## perovskite BaTiO3, (110) film clamped to the lattice of SrRuO3, space group Amm2, pseudocubic axes a ≤ b, single domain at 0 K and fixed strain
r²SCAN+rVV10 with PBEsol's Born charges and ε∞ results
remark: this method missed its lab check; the cell is polar, so this may be a frozen ferroelectric's response
lowest principal value of the static dielectric constant κ: 35.7
second-largest eigenvalue of the total (electronic + ionic) dielectric tensor: 46.9
maximum static dielectric eigenvalue ε_max: 158

## Ru (elemental ruthenium) (No. 194), open [11̄00] step on the (0001) surface, unreconstructed, one layer high, from the vicinal (11-28) surface with terraces 5.4 Å wide, mean of two alternating steps
PBEsol results
remark: the same calculation in r2SCAN+rVV10 missed its lab check
formation energy per step-edge period: 1244 meV
E_step per unit length: 267.4 meV/Å

## otherwise hydrogen-covered (0001) face of GaN subjected to −3.0% strain parallel to the surface, reaction NH2* + H* → NH3(g) (recombinative desorption) at two neighbouring top atoms (Ga-NH2 and Ga-H), H on three top atoms in four, 0.99 nm² cell
HSE06-D3(BJ)//r²SCAN+rVV10 results
remark: not checked against measurements; the surface rearranged as it relaxed
reaction energy with products at infinite separation: 3.09 eV
reaction energy to the adsorbed products, before desorption: 1.37 eV
E_des of the gaseous product: 1.71 eV

## dipolar dissociation (DD) channel e⁻ + As(OH)₂ → [OH]⁻ + [As(OH)]⁺ + e⁻ (gas phase)
PBE0-D3(BJ)//ωB97X-D3(BJ) results
remark: not checked against measurements
0 K thermochemical threshold energy: 10.36 eV